Calculated properties

According to HSE06, orthorhombic Al₂In₂NP₃ (No. 38) (biaxial ε∥ = -1.5%, (001) plane) has a strain-induced change in total energy of 3.778 meV per atom and a mean in-plane stress σ∥ (positive = tensile) of -2.000 GPa.
According to PBEsol, rhombohedral Ga₂In₃P₃Sb₂ (No. 160) (+3% [11̄00] uniaxial strain) has a strain-induced change in total energy of 5.356 meV per atom and a tension-positive uniaxial stress of 1.929 GPa.